formula	space group	method	atomic volume [Å3/atom]
TaIr7	P-6m2	r²SCAN	14.6
K2TiCl4	C2/c	r²SCAN+U	27.9
Hf7TiO16	P-1	r²SCAN	11.3
Mg2Zr5O12	#2	r²SCAN	11.6